DFT results

Rb$_2$NaScBr$_6$ (space group I4/m), neutral native Br interstitial ($\mathrm{Br_{i}}$), 30 atoms per supercell; PBEsol; total spin magnetic moment of the cell 1 μB; largest on-site spin moment 0.319 μB
NiN$_2$S$_2$ (space group C2/m), neutral N vacancy (VN), 35 atoms per supercell; r2SCAN+rVV10 (remark: doubtful: the moment doesn't fit the electron count, so bands are partly filled on this k-mesh); total spin magnetic moment of the cell 0.556 μB; largest on-site spin moment 0.118 μB
TaTe4 (space group C2/c), Er substituting for Ta, 1 in 6; HSE06; total spin magnetic moment of the cell 3 μB; largest on-site spin moment 2.972 μB
ZnInAlTe$_4$ (space group I-4), Hf atom occupying an In lattice site (HfIn), 1-in-5 replacement; r²SCAN; total spin magnetic moment of the cell 1 μB; largest on-site spin moment 0.517 μB
RbAmCO₅ (space group P6₃/mmc, hexagonal), Zr on the Am site, x_Zr = 16.7%; HISS; total spin magnetic moment of the cell 19 μB; largest on-site spin moment 3.397 μB
1T-HfS$_2$ (space group P-3m1), Si atom occupying a S lattice site (SiS), 1-in-18 replacement; WC (remark: doubtful: the moment doesn't fit the electron count, so bands are partly filled on this k-mesh); total spin magnetic moment of the cell 0.500 μB; largest on-site spin moment 0.089 μB
ZnWO$_4$ (space group P2/c), Zr atom occupying a W lattice site (ZrW), 1-in-8 replacement; r2SCAN+D3(BJ)-ATM; total spin magnetic moment of the cell 2 μB; largest on-site spin moment 0.344 μB
AmI$_2$ (space group P2$_1$/c), Se atom occupying an I lattice site (SeI) (3-fold site), 1-in-16 replacement; HSE06; total spin magnetic moment of the cell 55 μB; largest on-site spin moment 6.707 μB
CrSi4P4 (space group P1), Pb substituting for P (site 1 of 4), 1 in 16; HSE06; total spin magnetic moment of the cell 9.087 μB; largest on-site spin moment 2.586 μB
Cs$_2$LuAgCl$_6$ (space group Fm-3m), neutral Cl vacancy (VCl), 40 atoms per supercell; PBEsol; total spin magnetic moment of the cell 1 μB; largest on-site spin moment 0.313 μB
AgCuCdSiSe$_4$ (space group I-4), Bi atom occupying a Cd lattice site (BiCd), 1-in-4 replacement; r2SCAN+rVV10 (remark: doubtful); total spin magnetic moment of the cell 0.185 μB; largest on-site spin moment 0.051 μB
Ca$_2$VO$_3$ (space group Immm), N atom occupying an O lattice site ($\mathrm{N_{O}}$) (site 1 of 2), 1-in-24 replacement; SOGGA; total spin magnetic moment of the cell 1 μB; largest on-site spin moment 2.356 μB
In$_6$P$_3$AsSb$_2$ (space group Pm), neutral As antisite on the In site (AsIn) (site 4 of 6), 24 atoms per supercell; r²SCAN; total spin magnetic moment of the cell 0.072 μB; largest on-site spin moment 0.013 μB
K$_2$TlSbCl$_6$ (space group R3), neutral K vacancy (VK) (site 2 of 2), 30 atoms per supercell; PBEsol (remark: doubtful: the moment doesn't fit the electron count, so bands are partly filled on this k-mesh); total spin magnetic moment of the cell 0.555 μB; largest on-site spin moment 0.078 μB
CaF$_2$ (space group Fm-3m), K atom occupying a Ca lattice site (KCa), 25% K substitution; PBEsol; total spin magnetic moment of the cell 1 μB; largest on-site spin moment 0.127 μB
Cu$_2$MnSiS$_4$ (space group I-42m), Ga atom occupying a Si lattice site (GaSi), 1-in-5 replacement; PBEsol; total spin magnetic moment of the cell 24 μB; largest on-site spin moment 4.075 μB